Within BSE on r2SCAN, CH3NH3F [R3m] is found to have a linear dichroism of the N K edge of 6.466 Mb and a depth of the N K edge's first peak under the conduction band by the Bethe-Salpeter equation of 0.9 eV.

nitrosyl hexafluorophosphate ((NO)(PF₆)) [R3] was studied in BSE on r2SCAN, where its linear dichroism of the N K edge equals 26.040 Mb and its depth of the N K edge's first peak under the conduction band by the Bethe-Salpeter equation equals 9.2 eV.